Simulation summary

Calculations on PCl2 (space group P-1) with vdW-DF-C09 (remark: without LO-TO splitting) yield a top optical phonon of 463 cm-1.
With PET-OMat-S (machine-learned potential), we obtain for SiGe2P4 (space group P21/m) (remark: without LO-TO splitting) a top optical phonon of 471 cm-1.
With PET-OMAD-S (machine-learned potential), we obtain for Sb2AlP2As (space group I4/mmm) (remark: without LO-TO splitting) a top optical phonon of 224 cm-1.
Calculations on Cd5Zn2Se3Te4 (space group R3m) with Stillinger-Weber (force field) (remark: without LO-TO splitting) yield a top optical phonon of 292 cm-1.
With SevenNet-l3i5 (machine-learned potential), we obtain for the Ni-Ag-Sn compound Ni2AgSn6 (space group C2/m) (remark: without LO-TO splitting) a top optical phonon of 155 cm-1.
With DFT-PBEsol, we obtain for Al2GaPAs2 (space group Imm2) (applied [100]–[001] shear of +6.75%) (remark: without LO-TO splitting) a top optical phonon of 423 cm-1.
Calculations on the yttrium gallium aluminum nitride Y3Ga2Al2N7 (space group R3m) with PET-OMat-S (machine-learned potential) (remark: without LO-TO splitting) yield a top optical phonon of 659 cm-1.
With MACE-MPA-0 (machine-learned potential), we obtain for the zirconium nitride Zr5N4 (space group I4/m) (remark: without LO-TO splitting) a top optical phonon of 478 cm-1.
Calculations on Na2Ba2UO2S4 (space group P-1) with DFT-r2SCAN (remark: without LO-TO splitting) yield a top optical phonon of 680 cm-1.
Calculations on the barium zinc oxide Ba3Zn2O5 (space group Immm) with CHGNet 0.3.0 (machine-learned potential) (remark: without LO-TO splitting) yield a top optical phonon of 418 cm-1.
With DFT-PBEsol, we obtain for LiHg2InS4 (space group Pmn21) (remark: without LO-TO splitting) a top optical phonon of 367 cm-1.
With SevenNet-l3i5 (machine-learned potential), we obtain for Co2Cu7 (space group P-31m) (remark: without LO-TO splitting) a top optical phonon of 260 cm-1.
With EAM (force field), we obtain for Fe5Pt6Pd (space group Cmmm) (remark: without LO-TO splitting) a top optical phonon of 233 cm-1.
Calculations on the cobalt platinum nickel silicide CoPtNi2Si4 (space group I4mm) with DFT-r2SCAN (remark: without LO-TO splitting) yield a top optical phonon of 452 cm-1.
Calculations on the barium lutetium selenide Ba2Lu2Se5 (space group Ima2) with SevenNet-0 (machine-learned potential) (remark: without LO-TO splitting) yield a top optical phonon of 219 cm-1.
With SevenNet-l3i5 (machine-learned potential), we obtain for Rb4TaNb3N8 (space group P-4) (remark: without LO-TO splitting) a top optical phonon of 1004 cm-1.